DFT results

fluorinated monoclinic HfO2(001) with 7.6 × 10¹⁴ bridging F atoms/cm², F atom (in C5HF6O2; bonded to C; F-C 1.32 Å; one of 2 alike) of reacted hexafluoroacetylacetone (enol) (split into C5HF6O2 (on Hf) and H (on O)), surface concentration Γ = 0.95 nm⁻²
functional: HSE06 ΔSCF on r2SCAN+rVV10 geometries
remark: not checked against measurements; one of several forms of this termination; the surface is metastable, as it has a lower form; other products may be lower
F 1s binding energy shift with respect to F bonded to C in Hhfac vapor, average of 3 like atoms: -0.33 eV